{"compound": "Br4Cl2K2Nb(001) slab", "space_group": "No. 12", "system": "5.9 Å thick", "method": "LDA", "density of states within about 0.2 eV of the Fermi level [states/eV per atom]": 1.117}